First-principles data

With HSE06, we obtain for Cu2B2S3 (C2/m, monoclinic) a calculated direct gap Eg^dir of 3.27 eV.
With r2SCAN with independent particles and HSE06's gap, we obtain for Cs2RbK(O2)2 (C2, monoclinic) (gap: HSE06, wavelength: 589, thickness: 500) an IPA optical dielectric constant of 2.80.